GGA-PBE gives Re2MoO9 (space group Cmmm, No. 65) an average volume per atom of 15 Å3/atom.